optPBE-vdW predicts that the In₂Pd₃As(100) surface (Cmc2₁) (11.6 Å film) has a WF of 4.43 eV.